Q: What does optB88-vdW//rev-vdW-DF2 give for the reaction CH3CH(CH3)CH2C(CH3)CH3* → CH3CH(CH3)CHC(CH3)CH3* + H* on Ru(10-11) (remark: not checked against measurements)?
A: The reaction energy (each species adsorbed separately) is -0.51 eV.